Si
functional: DFT (PBEsol)
d(Si–Si) for the 4 nearest Si neighbours: 2.35 angstrom
Si–Si stretching force constant for the 4 nearest Si neighbors: 7.7 eV/Å²